DFT results

- O2W [Pbcn, No. 60], element: W: PBEsol+U+V (U and V by linear response) band gap by PBEsol+U+V 1.03 eV